At the PBEsol on HSE06 geometries level, a complex of a N-site vacancy and an interstitial H atom (V_{N}–H_{i}) in wurtzite AlN in No. 186 (charge +1, spin 1/2, about C1 symmetry, nucleus: N with 4 Al at 1.86 to 1.89 Å, 1.86 Å from the atom with the most spin, mean of 2 alike) (remark: this charge is never the stable one; the sign means little, as η is near 1) shows a ¹⁴N quadrupole coupling constant e²qQ/h of 0.20 MHz.
At the DD-PBE0 on HSE06 geometries level, an Au substitutional on Si (AuSi) in beta-Si3N4 in No. 176 (charge +1, spin 1, about C1 symmetry, nucleus: N with 2 Si at 1.76 to 1.77 Å and 1 Au at 1.94 Å, with the most spin) (remark: the sign means little, as η is near 1) shows a ¹⁴N quadrupole coupling constant e²qQ/h of -1.91 MHz.